Calculated properties

| Formula | Symmetry | System | Theory | Remark | Result |
|---|---|---|---|---|---|
| B20 CoSi | - | +3% uniaxial strain along [111] | HISS | - | energy relative to the unstrained cell 8.534 meV/atom; uniaxial stress, positive in tension 9.339 GPa |
| ZrNi5 | Cmmm | -0.8% uniaxial strain along [010] | EAM (force field) | - | energy relative to the unstrained cell 0.179 meV/atom; uniaxial stress, positive in tension -0.609 GPa |
| RbIO3 | R3c | - | r2SCAN | - | highest zone-centre vibration of the computed cell 794.4 cm⁻¹ |
| calcium rhodium nickel silicide (CaRhNiSi2) | I-4m2, tetragonal | -1.2% uniaxial strain along [110] | HSE06 | without LO-TO splitting | highest zone-center phonon 396 cm-1 |
| ScIr2Ga | Fm-3m | -2% biaxial strain in the (110) plane | PBEsol | - | lowest optical phonon at the zone centre (negative if imaginary) 155.3 cm⁻¹ |
| hafnium titanium niobium carbide (HfTiNbC3) | I4mm, tetragonal | - | HSE06 | - | formation energy -0.91 eV/atom |
| Pb6S3SeTe2 | C2/m | +5.4% shear strain between [010] and [100] | PBEsol | - | lowest optical phonon at the zone centre (negative if imaginary) -36.14 cm⁻¹ |
| strontium magnesium oxide (SrMgO2) | P3_121, trigonal | - | HSE06 | - | bulk modulus 94 GPa |
| AgSrPO4 | I-4, tetragonal | - | MACE-MPA-0 (machine-learned potential) | without LO-TO splitting | highest zone-center phonon 936 cm-1 |
| Ta2WO8 | Cm | on the lattice of V2WO8 | r2SCAN | - | mean distance to the nearest neighbour 1.809 Å; mean distance from the Ta site to its 5 nearest neighbours 1.911 Å |
| In3Ga2Al2As7 | I-4m2 | - | HSE06 | without LO-TO splitting | highest zone-center phonon 376 cm-1 |
| In3Al4P7 | R3m | - | PBEsol | without LO-TO splitting | highest zone-center phonon 460 cm-1 |